DFT results

With transition-state theory on rev-vdW-DF2//r²SCAN+rVV10, we obtain for the reaction AlMe3 → C3H8Al* + H* (by C-H scission; AlMe3 = trimethylaluminium) at a full inhibitor layer of bis(dimethylamino)dimethylsilane (bound by SiMe2(NMe2)2 → SiC6H17N2* + ½ H2; 1.9 per nm²) on clean (0001) facet of Ru (at a gas pressure of 10 Pa, in a 1.57 nm² simulation cell) (remark: not checked against measurements; an unconfirmed saddle; assumes that the H is carried off; other bonds change too; the inhibitors move aside, over an unknown barrier; with estimated vibrations) a log10(r_net / s⁻¹) per site at 150 °C, competing reactions neglected of 4.5, a log10(r_net / s⁻¹) per site at 250 °C, competing reactions neglected of 4.2 and a log10(r_net / s⁻¹) per site at 350 °C, competing reactions neglected of 3.6.